Computed values

c-indium oxide, Ga_In-N_O, charge 0, spin 1/2, on the In site with 6 O at a mean 2.19 Å, about C1 symmetry, nucleus: In with 5 O at 2.17 to 2.21 Å and 1 N at 2.25 Å, 2.25 Å from the atom with the most spin; HSE06; ¹¹⁵In nuclear quadrupole coupling constant: 165 MHz; EFG asymmetry (Vxx − Vyy)/Vzz: 0.36; site spin magnetisation (Voronoi-cell integration): -0.002 electrons; site-projected net spin of s character (PAW sphere): -0.006 electrons; p-projected spin magnetization within the atom's PAW sphere: -0.003 electrons; atomic d spin population ρd (PAW sphere): 0.002 electrons